First-principles data

With BEEF-vdW, we obtain for ZrTi4SiN2 (#187) an energy of formation of -1.02 eV per atom.
With PBEsol+SOC, we obtain for W2NbSe2Te4 (#156) a density of states within about 0.2 eV of the Fermi level of 0.445 states/eV per atom.